compound & system & method & remark & result \\
\hline
zinc-blende AlSb & As_Sb & r2SCAN+rVV10 with HSE06 band edges & - & single stable charge state of the dopant 0.00 e \\
a-InGaZnO4 at a low density of 5.24 g/cm³ & O atom (bonded to 2 In and 1 Ga; 2.55 Å from the defect) at an O vacancy holding one H (charge +1; as H on metal; the missing O was bonded to 1 In and 2 Zn; nearest metals Zn at 1.8 Å, In at 2.2 Å, Zn at 2.9 Å, Ga at 3.1 Å and Ga at 3.2 Å) & r2SCAN & not checked against measurements; a learned potential made the glass; without the cell's charged background, about 0.2 eV higher per unit of positive charge; with the core hole its sign may differ & O 1s binding energy shift in the initial-state approximation, relative to the O mean in the pristine film 0.24 eV; change in the atom's initial-state O 1s binding energy on introducing the defect 0.36 eV \\
clean monoclinic HfO2(001) surface & surface Hf atom (bonded to 6 O, and to O of the adsorbate; 1.1 Å below the adsorbate-free surface's top heavy atom) beside intact adsorbed MeOH, coverage 0.95 per nm² & HSE06 ΔSCF on r2SCAN+rVV10 geometries & its lab check passed, but had no case like this; the surface is metastable, as it has a lower form; its calibration, in a metal, may not carry over; at best metastable, as a reacted form is lower; less sure for a transition metal in a compound & Hf 4f7/2 core-level binding energy (CLBE, from the surface's pre-adsorption vacuum level, aligned to one measured peak) 22.23 eV \\
clean Ru(0001) surface & C atom (bonded to F and 2 C, and to Ru of the surface; C-F 1.41 Å, C-C 1.44 to 1.47 Å, C-surface Ru 2.14 Å) of intact adsorbed hexafluorobutadiene, coverage 0.99 per nm² & RPBE ΔSCF on r2SCAN+rVV10 geometries & not checked against measurements & core-level C 1s binding-energy shift (relative to C bonded to 2 C and F in gaseous C4F6, after adding the adsorbate-free surface's work function) -2.90 eV \\